Calculated properties

C3Ce2Ni5 (space group P4/mbm) was studied in DFT (r2SCAN), where its bulk modulus B equals 151 GPa.
C12H8MnN2Se3Sn (space group P-1) was studied in r²SCAN+rVV10, where its bulk modulus B equals 12 GPa.
Within DFT (r2SCAN), Ge3LaRu6Si (space group P-6m2) is found to have a bulk modulus B of 202 GPa.
Within DFT (r2SCAN), ScRuB4 (space group Cmmm) is found to have a bulk modulus B of 244 GPa.